Task: estimate the TM result for tetragonal W₄Cr₅ (space group #139).
Answer: DOS within ~0.4 eV of EF 0.702 states/eV per atom

Q: What does PBEsol give for V_Zr× in monoclinic Sc₃Zr (space group #12) (32-atom cell, Sc-rich growth conditions)?
A: The formation energy is 1.67 eV.